DFT results

hybrid DFT (HSE06) predicts that neutral antisite S on the Ag sublattice (SAg) in AgNa₂AsS₄ in #82 (32-atom cell, from the pure elements) (remark: doubtful: it includes the strain energy of another functional's geometry) has a defect formation enthalpy ΔH_f of 1.74 eV.

hybrid DFT (HSE06) predicts that a neutral Ti interstitial in Ti3VC3 in Cmcm (28-atom cell, from the pure elements) (remark: doubtful: it includes the strain energy of another functional's geometry) has a defect formation enthalpy ΔH_f of 2.62 eV.

PBEsol+D3(BJ) gives a neutral Rb-on-Cs antisite in CsRbHgTe in F-43m (32-atom cell, from the pure elements) (remark: doubtful: it includes the strain energy of another functional's geometry) a defect formation enthalpy ΔH_f of 0.17 eV.

hybrid DFT (HSE06) predicts that a neutral Zn monovacancy (VZn) (next to 3 Au, 4 Cu, 1 Ni and 6 Zn) in Zn₄Cu₂AuNi in #166 (32-atom cell, from the pure elements) (remark: doubtful: it includes the strain energy of another functional's geometry) has a defect formation enthalpy ΔH_f of 1.02 eV.

DFT (PBEsol) predicts that a neutral Ag monovacancy (VAg) in AgMg₃Ba₂ in #166 (24-atom cell, from the pure elements) has a defect formation enthalpy ΔH_f of 0.90 eV.

DFT-LDA gives a neutral vanadium monovacancy (v_V) (site 2 of 4) in V₈Ta₃Ti in #156 (36-atom cell, from the pure elements) (remark: doubtful: it includes the strain energy of another functional's geometry) a defect formation enthalpy ΔH_f of 2.63 eV.

hybrid DFT (HSE06) predicts that a neutral Si monovacancy (VSi) (7-fold site) in GaY₃Si₃ in #44 (35-atom cell, from the pure elements) (remark: doubtful: it includes the strain energy of another functional's geometry) has a defect formation enthalpy ΔH_f of 2.43 eV.

hybrid DFT (HSE06) predicts that a neutral Ga monovacancy (VGa) (4-fold site) in Ga₆Au₃Sr₂ in #157 (33-atom cell, from the pure elements) (remark: doubtful: it includes the strain energy of another functional's geometry) has a defect formation enthalpy ΔH_f of 1.24 eV.

r2SCAN+SOC gives the neutral P self-interstitial (Pᵢ) in Mo₅NbTaP₇ in #156 (42-atom cell, from the pure elements) a defect formation enthalpy ΔH_f of 4.85 eV.

r2SCAN+SOC gives a neutral W monovacancy (VW) (site 1 of 3) in W₇Ta in #115 (32-atom cell, W-rich) (remark: doubtful: it includes the strain energy of another functional's geometry) a defect formation enthalpy ΔH_f of 4.34 eV.

DFT (PBEsol) predicts that a neutral P monovacancy (VP) in Ba₄PBiO in #107 (35-atom cell, from the pure elements) has a defect formation enthalpy ΔH_f of 2.98 eV.

DFT (PBEsol) gives neutral antisite Ga on the Sb sublattice (GaSb) (next to 3 Al and 1 Ga) in Al₃GaAs₂Sb₂ in #160 (32-atom cell, from the pure elements) (remark: doubtful) a defect formation enthalpy ΔH_f of 1.38 eV.